Calculated properties

Task: estimate the LAK with a full core hole on r²SCAN geometries result for an O atom (neighbours Zn at 1.96 Å (which has 4 O), Zn at 2.05 Å (4 O), In at 2.07 Å (5 O), Zn at 2.36 Å (5 O), Zn at 2.44 Å (5 O)) in amorphous In-Zn oxide (In:Zn = 1:3) (defect-free, quenched sample 2, 1 eV broadening, energy scale calibrated to ZnO's measured peak) (remark: such values missed their lab check; a learned potential made the glass).
Answer: onset of the O K-edge absorption (where the cross-section reaches 0.25 Mb) 531.57 eV, centroid of the O K-edge absorption (over 528 to 548 eV) 538.32 eV, peak energy of the O K-edge absorption (1st of 3 peaks) 533.5 eV, peak energy of the O K-edge absorption (2nd of 3 peaks) 544.9 eV and peak energy of the O K-edge absorption (3rd of 3 peaks) 546.4 eV

Q: What does LAK with a full core hole on r²SCAN geometries give for an O atom (neighbours Ga at 1.83 Å (which has 4 O), Ga at 1.90 Å (5 O), Zn at 1.97 Å (4 O)) in amorphous InGaZnO4 of low density (5.53 g/cm³) (defect-free, quenched sample 4, 1 eV broadening, energy scale calibrated to ZnO's measured peak) (remark: such values missed their lab check; a learned potential made the glass)?
A: The onset of the O K-edge absorption (where the cross-section reaches 0.25 Mb) is 532.54 eV, the centroid of the O K-edge absorption (over 528 to 548 eV) is 538.59 eV and the peak energy of the O K-edge absorption (the only peak) is 535.0 eV.

Task: estimate the r²SCAN with half a core hole result for a random O atom in amorphous In-Ga-Zn oxide (In:Ga:Zn = 1:2:1) (defect-free) (remark: such values missed their lab check; a learned potential made the glass).
Answer: onset of the O K-edge absorption (where the cross-section reaches 0.25 Mb, with 1 eV broadening, calibrated to ZnO's measured peak, mean over 32 sites) 532.26 eV, onset of the O K-edge absorption (where the cross-section reaches 0.25 Mb, with 1 eV broadening, calibrated to ZnO's measured peak, lowest of 32 sites) 530.89 eV, onset of the O K-edge absorption (where the cross-section reaches 0.25 Mb, with 1 eV broadening, calibrated to ZnO's measured peak, highest of 32 sites) 533.45 eV, scatter (1σ) of the onset of the O K-edge absorption (over 32 sites) 0.61 eV, onset of the O K-edge absorption (where the cross-section reaches 0.25 Mb, with 1 eV broadening, calibrated to ZnO's measured peak, mean over the 3 sites where it's bonded to 2 Ga and 1 Zn) 532.76 eV and onset of the O K-edge absorption (where the cross-section reaches 0.25 Mb, with 1 eV broadening, calibrated to ZnO's measured peak, mean over the 4 sites where it's bonded to 2 In and 1 Ga) 531.61 eV

Q: What does r²SCAN with half a core hole give for an O atom (neighbours Zn at 1.94 Å (which has 4 O), In at 2.19 Å (6 O), In at 2.22 Å (6 O), In at 2.22 Å (6 O)) in amorphous In-Ga-Zn oxide (In:Ga:Zn = 5:1:3) (defect-free, quenched sample 3, 1 eV broadening, energy scale calibrated to ZnO's measured peak) (remark: such values missed their lab check; a learned potential made the glass)?
A: The onset of the O K-edge absorption (where the cross-section reaches 0.25 Mb) is 531.40 eV, the centroid of the O K-edge absorption (over 528 to 548 eV) is 538.68 eV, the peak energy of the O K-edge absorption (1st of 3 peaks) is 533.5 eV, the peak energy of the O K-edge absorption (2nd of 3 peaks) is 536.4 eV and the peak energy of the O K-edge absorption (3rd of 3 peaks) is 538.9 eV.

Q: What does LAK with a full core hole on r²SCAN geometries give for an O atom (neighbours Ga at 1.86 Å (which has 4 O), Zn at 1.99 Å (4 O), Zn at 2.00 Å (5 O), In at 2.42 Å (6 O); 2.08 Å from the defect) at an O vacancy (charge +2; the missing O was bonded to 2 In and 2 Zn; nearest metals Zn at 2.3 Å, In at 2.4 Å, Zn at 2.5 Å, In at 2.6 Å and Zn at 3.0 Å) in amorphous mixed oxide of indium, gallium and zinc in the atomic proportions 5:1:6 (1 eV broadening, energy scale calibrated to ZnO's measured peak) (remark: such values missed their lab check; a learned potential made the glass)?
A: The onset of the O K-edge absorption (where the cross-section reaches 0.25 Mb) is 532.05 eV, the centroid of the O K-edge absorption (over 528 to 548 eV) is 538.83 eV, the peak energy of the O K-edge absorption (1st of 4 peaks) is 534.6 eV, the peak energy of the O K-edge absorption (2nd of 4 peaks) is 537.7 eV, the peak energy of the O K-edge absorption (3rd of 4 peaks) is 539.7 eV and the peak energy of the O K-edge absorption (4th of 4 peaks) is 543.9 eV.

Q: What does r²SCAN with a full core hole give for an O atom (neighbours In at 2.11 Å (which has 6 O), In at 2.17 Å (6 O), In at 2.17 Å (6 O)) in In-Ga-O in the amorphous phase (In:Ga at. ratio 3:1) (defect-free, quenched sample 4, 1 eV broadening, energy scale calibrated to ZnO's measured peak) (remark: such values missed their lab check; a learned potential made the glass)?
A: The onset of the O K-edge absorption (where the cross-section reaches 0.25 Mb) is 531.48 eV, the centroid of the O K-edge absorption (over 528 to 548 eV) is 538.06 eV, the peak energy of the O K-edge absorption (1st of 2 peaks) is 533.3 eV and the peak energy of the O K-edge absorption (2nd of 2 peaks) is 538.3 eV.

Q: What does LAK with a full core hole on r²SCAN geometries give for an O atom (neighbours Ga at 1.86 Å (which has 5 O), Ga at 1.88 Å (4 O), Zn at 2.13 Å (5 O)) in amorphous mixed oxide of indium, gallium and zinc in the atomic proportions 2:2:1 (defect-free, quenched sample 2, 1 eV broadening, energy scale calibrated to ZnO's measured peak) (remark: such values missed their lab check; a learned potential made the glass)?
A: The onset of the O K-edge absorption (where the cross-section reaches 0.25 Mb) is 532.02 eV, the centroid of the O K-edge absorption (over 528 to 548 eV) is 538.54 eV, the peak energy of the O K-edge absorption (1st of 4 peaks) is 533.8 eV, the peak energy of the O K-edge absorption (2nd of 4 peaks) is 536.4 eV, the peak energy of the O K-edge absorption (3rd of 4 peaks) is 538.4 eV and the peak energy of the O K-edge absorption (4th of 4 peaks) is 545.8 eV.

Q: What does r²SCAN with half a core hole give for an O atom (neighbours In at 2.08 Å (which has 6 O), In at 2.13 Å (6 O), In at 2.27 Å (5 O), In at 2.29 Å (6 O)) in amorphous-phase In2O3 (defect-free, quenched sample 4, 1 eV broadening, energy scale calibrated to ZnO's measured peak) (remark: such values missed their lab check; a learned potential made the glass)?
A: The onset of the O K-edge absorption (where the cross-section reaches 0.25 Mb) is 531.65 eV, the centroid of the O K-edge absorption (over 528 to 548 eV) is 538.10 eV, the peak energy of the O K-edge absorption (1st of 2 peaks) is 533.8 eV and the peak energy of the O K-edge absorption (2nd of 2 peaks) is 538.1 eV.

Task: estimate the LAK with a full core hole on r²SCAN geometries result for an O atom (neighbours Ga at 1.89 Å (which has 4 O), Ga at 2.11 Å (5 O), In at 2.16 Å (5 O), Zn at 2.17 Å (4 O); 1.68 Å from the defect) at an O vacancy (charge +2; the missing O was bonded to 1 In, 1 Ga and 1 Zn; nearest metals Zn at 2.0 Å, Ga at 2.5 Å, In at 2.5 Å, Zn at 3.2 Å and Ga at 3.6 Å) in amorphous mixed oxide of indium, gallium and zinc in the atomic proportions 4:2:3 (1 eV broadening, energy scale calibrated to ZnO's measured peak) (remark: such values missed their lab check; a learned potential made the glass).
Answer: onset of the O K-edge absorption (where the cross-section reaches 0.25 Mb) 532.52 eV, centroid of the O K-edge absorption (over 528 to 548 eV) 538.31 eV, peak energy of the O K-edge absorption (1st of 2 peaks) 534.1 eV and peak energy of the O K-edge absorption (2nd of 2 peaks) 537.6 eV

Task: estimate the r²SCAN with a full core hole result for an O atom (neighbours Ga at 1.82 Å (which has 4 O), Zn at 1.96 Å (4 O), Zn at 1.98 Å (4 O)) in amorphous In-Ga-Zn oxide (In:Ga:Zn = 1:1:4) (defect-free, quenched sample 1, 1 eV broadening, energy scale calibrated to ZnO's measured peak) (remark: such values missed their lab check; a learned potential made the glass).
Answer: onset of the O K-edge absorption (where the cross-section reaches 0.25 Mb) 532.19 eV, centroid of the O K-edge absorption (over 528 to 548 eV) 538.41 eV, peak energy of the O K-edge absorption (1st of 3 peaks) 534.5 eV, peak energy of the O K-edge absorption (2nd of 3 peaks) 537.4 eV and peak energy of the O K-edge absorption (3rd of 3 peaks) 543.4 eV

Q: What does LAK with a full core hole on r²SCAN geometries give for an O atom (neighbours Ga at 1.88 Å (which has 4 O), In at 2.10 Å (4 O), In at 2.12 Å (5 O); 2.56 Å from the defect) at an O vacancy (charge +2; the missing O was bonded to 3 In; nearest metals In at 2.6 Å, In at 2.6 Å, In at 2.7 Å, In at 3.1 Å and In at 3.5 Å) in amorphous mixed oxide of indium, gallium and zinc in the atomic proportions 3:1:1 (1 eV broadening, energy scale calibrated to ZnO's measured peak) (remark: such values missed their lab check; a learned potential made the glass)?
A: The onset of the O K-edge absorption (where the cross-section reaches 0.25 Mb) is 531.60 eV, the centroid of the O K-edge absorption (over 528 to 548 eV) is 538.24 eV, the peak energy of the O K-edge absorption (1st of 4 peaks) is 532.9 eV, the peak energy of the O K-edge absorption (2nd of 4 peaks) is 539.9 eV, the peak energy of the O K-edge absorption (3rd of 4 peaks) is 542.1 eV and the peak energy of the O K-edge absorption (4th of 4 peaks) is 545.4 eV.

Q: What does r²SCAN with half a core hole give for an O atom (neighbours Ga at 1.84 Å (which has 4 O), Ga at 1.96 Å (5 O), Ga at 2.04 Å (4 O); 2.48 Å from the defect) at an O vacancy (charge 0; the missing O was bonded to 3 Ga; nearest metals Ga at 1.4 Å, Ga at 1.6 Å, Ga at 2.1 Å, Ga at 3.0 Å and Ga at 3.4 Å) in amorphous-phase Ga2O3 (1 eV broadening, energy scale calibrated to ZnO's measured peak) (remark: such values missed their lab check; a learned potential made the glass)?
A: The onset of the O K-edge absorption (where the cross-section reaches 0.25 Mb) is 531.89 eV, the centroid of the O K-edge absorption (over 528 to 548 eV) is 538.69 eV, the peak energy of the O K-edge absorption (1st of 3 peaks) is 534.6 eV, the peak energy of the O K-edge absorption (2nd of 3 peaks) is 538.5 eV and the peak energy of the O K-edge absorption (3rd of 3 peaks) is 542.6 eV.

Q: What does r²SCAN with a full core hole give for an O atom (neighbours Ga at 1.87 Å (which has 5 O), In at 2.09 Å (6 O), In at 2.19 Å (5 O)) in amorphous In-Ga-Zn oxide (In:Ga:Zn = 10:1:1) (defect-free, quenched sample 3, 1 eV broadening, energy scale calibrated to ZnO's measured peak) (remark: such values missed their lab check; a learned potential made the glass)?
A: The onset of the O K-edge absorption (where the cross-section reaches 0.25 Mb) is 531.68 eV, the centroid of the O K-edge absorption (over 528 to 548 eV) is 538.51 eV, the peak energy of the O K-edge absorption (1st of 2 peaks) is 534.3 eV and the peak energy of the O K-edge absorption (2nd of 2 peaks) is 539.2 eV.

Task: estimate the r²SCAN with half a core hole result for an O atom (neighbours Ga at 1.82 Å (which has 4 O), Zn at 1.95 Å (4 O), Zn at 1.99 Å (4 O); 2.77 Å from the defect) at an O vacancy (charge +2; the missing O was bonded to 1 In, 2 Ga and 1 Zn; nearest metals Zn at 2.3 Å, In at 2.6 Å, Ga at 2.8 Å, Ga at 2.9 Å and Ga at 3.1 Å) in amorphous mixed oxide of indium, gallium and zinc in the atomic proportions 1:3:6 (1 eV broadening, energy scale calibrated to ZnO's measured peak) (remark: such values missed their lab check; a learned potential made the glass).
Answer: onset of the O K-edge absorption (where the cross-section reaches 0.25 Mb) 531.95 eV, centroid of the O K-edge absorption (over 528 to 548 eV) 538.66 eV, peak energy of the O K-edge absorption (1st of 3 peaks) 536.2 eV, peak energy of the O K-edge absorption (2nd of 3 peaks) 537.5 eV and peak energy of the O K-edge absorption (3rd of 3 peaks) 543.1 eV

Q: What does LAK with a full core hole on r²SCAN geometries give for an O atom (neighbours Ga at 1.85 Å (which has 4 O), Zn at 2.04 Å (4 O), In at 2.19 Å (6 O)) in amorphous mixed oxide of indium, gallium and zinc in the atomic proportions 3:1:2 (defect-free, quenched sample 1, 1 eV broadening, energy scale calibrated to ZnO's measured peak) (remark: such values missed their lab check; a learned potential made the glass)?
A: The onset of the O K-edge absorption (where the cross-section reaches 0.25 Mb) is 531.60 eV, the centroid of the O K-edge absorption (over 528 to 548 eV) is 538.07 eV and the peak energy of the O K-edge absorption (the only peak) is 533.9 eV.

Task: estimate the LAK with a full core hole on r²SCAN geometries result for an O atom (neighbours Zn at 1.88 Å (which has 3 O), Zn at 1.94 Å (4 O), In at 2.03 Å (6 O); 3.02 Å from the defect) at an O vacancy (charge 0; the missing O was bonded to 1 In and 3 Zn; nearest metals Zn at 1.5 Å, Zn at 1.6 Å, In at 2.0 Å, Zn at 3.1 Å and Ga at 3.6 Å) in amorphous mixed oxide of indium, gallium and zinc in the atomic proportions 2:1:2 (1 eV broadening, energy scale calibrated to ZnO's measured peak) (remark: such values missed their lab check; a learned potential made the glass).
Answer: onset of the O K-edge absorption (where the cross-section reaches 0.25 Mb) 531.44 eV, centroid of the O K-edge absorption (over 528 to 548 eV) 538.46 eV, peak energy of the O K-edge absorption (1st of 4 peaks) 533.7 eV, peak energy of the O K-edge absorption (2nd of 4 peaks) 537.3 eV, peak energy of the O K-edge absorption (3rd of 4 peaks) 539.6 eV and peak energy of the O K-edge absorption (4th of 4 peaks) 546.3 eV

Task: estimate the r²SCAN with half a core hole result for an O atom (neighbours Ga at 1.82 Å (which has 4 O), Ga at 1.83 Å (4 O), Zn at 2.11 Å (4 O)) in amorphous mixed oxide of indium, gallium and zinc in the atomic proportions 1:3:2 (defect-free, quenched sample 2, 1 eV broadening, energy scale calibrated to ZnO's measured peak) (remark: such values missed their lab check; a learned potential made the glass).
Answer: onset of the O K-edge absorption (where the cross-section reaches 0.25 Mb) 532.39 eV, centroid of the O K-edge absorption (over 528 to 548 eV) 539.17 eV, peak energy of the O K-edge absorption (1st of 5 peaks) 534.7 eV, peak energy of the O K-edge absorption (2nd of 5 peaks) 536.6 eV, peak energy of the O K-edge absorption (3rd of 5 peaks) 538.8 eV and peak energy of the O K-edge absorption (4th of 5 peaks) 542.6 eV